Task: estimate the HSE06+D3 result for monoclinic PbMgGa2O8H4 (Pm, No. 6).
Answer: average volume per atom 9 A^3/atom